Simulation summary

| Formula | System | Theory | Remark | Initial-state ΔBE(O 1s) vs. the O mean in the defect-free film [eV] | O 1s binding energy shift in the initial-state approximation, relative to the same atom without the defect [eV] |
|---|---|---|---|---|---|
| InGaZnO4 with an amorphous structure | O atom (bonded to 3 In and 1 Zn; 2.75 Å from the defect) at an O vacancy (charge +2; the missing O was bonded to 3 In and 1 Zn; nearest metals Zn at 1.7 Å, In at 2.2 Å, In at 2.3 Å, Ga at 3.1 Å and Ga at 3.3 Å) | r2SCAN meta-GGA | not checked against measurements; a learned potential made the glass; includes a lasting rearrangement of the glass; without the cell's charged background, about 0.2 eV higher per unit of positive charge; with the core hole its sign may differ | 0.08 | -0.04 |